Task: estimate the PBEsol result for TaSiGe2 [P-4m2] (remark: doubtful: the cell and its end members may not have kept one structure).
Answer: SiGe–TaGe mixing energy (F-43m endmembers as reference) 150.8 meV per atom